Simulation summary

| compound | symmetry | theory | electrons outside the atoms per formula unit |
|---|---|---|---|
| Ag3Sr5 | I4/mcm | r2SCAN | 0.16 |
| AgYZr2 | P4mm | r2SCAN | 0.14 |
| AlSc5 | Cmmm | r2SCAN | 0.32 |
| Ba2Ni2Si | R-3m | r²SCAN+rVV10 | 0.11 |